Within PBE, cubic BAs (F-43m) (ε_biax = +2.4% in the (111) plane) is found to have an electron effective mass of 0.31 mₑ. B1 LaP was studied in r2SCAN, where its G_Hill equals 47.70 GPa, its Hill-averaged Young's modulus equals 118.4 GPa, its elastic tensor component C11 equals 168.9 GPa, its elastic tensor component C12 equals 29.95 GPa, its elastic tensor component C44 equals 36.94 GPa and its Poisson's ratio (Voigt–Reuss–Hill average) equals 0.241. Within PBEsol, Ti3Ru2Os (P-3m1) is found to have a D_calc of 10.46 g cm⁻³, an average distance from each atom to its closest neighbor of 2.639 Å, a length of lattice vector a of 4.311 Å, a cell parameter along the c axis of 5.289 Å, an average bond length from Os to its 8 closest atoms of 2.642 Å and an average bond length from Ru to its 8 closest atoms of 2.641 Å. Within PBEsol, delafossite CuAlO2 (R-3m) (ε_biax = -1% in the (0001) plane) is found to have a (0001) out-of-plane strain of 0.323 %.